First-principles data

At the DFT-PBEsol level, NbLiO3 (P4mm) shows a lattice constant a of 3.897 Å, a cell parameter along the c axis of 4.076 Å, a mass density of 3.966 g/cm^3, a mean nearest-neighbor separation of 1.925 Å, a shortest O–neighbor distance in the first coordination shell of 1.792 Å and a longest O–neighbour distance in the first coordination sphere of 2.086 Å. As measured, NbLiO3 (point group 3m, R3c) has a density of 4.7 g/cm³ (single crystal).